We ran r2SCAN + defect scattering theory on Co at the Si position (Co_Si) in NiSi2 (nickel disilicide) (Fm-3m, #225) (remark: not checked against measurements; the real crystal may never be dilute in its defects; may not be converged with the cell's size; its electronic state is unsure) and found that its residual resistivity in the dilute limit is 23.0 μΩ cm per at.%.